DFT results

r2SCAN gives H_i in an a-HfO₂ stack between TiN(111) electrodes with 5.2 O/nm² in excess (8.9 Å off the electrode's outermost plane at interface 1, located in a-HfO₂, 8.6×10¹³ per cm²) (remark: one site in one model; the defect moves or rebonds away from this site) a charge state at the electrode's Fermi level of 0.00 e, a number of Bader electrons that the electrode gains from the defect of 0.07, a Bader charge of the H atom of -0.59 e and a length of the H atom's shortest bond, to Hf of 1.95 Å.